First-principles data

CaMn4Ge6(001) slab (No. 121), 4.4 Å film / DFT (PBEsol) / theoretical band gap 0.00 eV
Sc4CN(010) slab (No. 12), 9.7 Å film / DFT (PBEsol) / work function 3.08 eV
Zr3Ag5, (110)-cut slab, about 7 Å thick, with Mg for the outermost Ag / DFT (PBEsol) / work function 4.07 eV
ordered Sn0.375Si0.625 (No. 156) / PET-MAD-S 1.6 (machine-learned potential) / shear modulus (Hill average) 30.49 GPa / Young's modulus (Hill average) 78.76 GPa / elastic constant C11 103.7 GPa / elastic constant C12 40.61 GPa / elastic constant C13 35.51 GPa / elastic constant C33 139.1 GPa
MgY8S4 (No. 87) / DFT (PBEsol) (remark: without LO-TO splitting) / highest zone-center phonon 326 cm-1
PdNiSb(110) slab (No. 216), 10.4 Å film / DFT-LDA / density of states within about 0.2 eV of the Fermi level 0.757 states/eV per atom
ordered W0.5Mo0.5Rh (No. 25), neutral antisite rhodium on the molybdenum sublattice, 32-atom cell, from the pure elements / WC (remark: doubtful: it includes the strain energy of another functional's geometry) / formation energy -0.27 eV
Cr3Si-type trimolybdenum silicide, titanium substitutional on silicon, 1 in 8 / r²SCAN+D3(BJ)-ATM+SOC / density of states within about 0.4 eV of the Fermi level 0.493 states/eV per atom
mercury(II) sulfide (HgS) (No. 31), (100)-oriented surface, 15.3 Å film / DFT-LDA (remark: doubtful: it includes the strain energy of another functional's geometry) / surface energy 0.11 J/m2
LuBiO4 (No. 88) / CHGNet 0.3.0 (machine-learned potential) / volume 13.1 Å³/atom
Ge6SiC (Cm), (010) surface, 5.6 Å film / DFT (PBEsol) / surface energy 0.86 J/m2
La3GeSe2 (Immm), neutral La vacancy (site 2 of 2), 30-atom cell, from the pure elements / rev-vdW-DF2 (remark: doubtful: it includes the strain energy of another functional's geometry) / formation energy 3.73 eV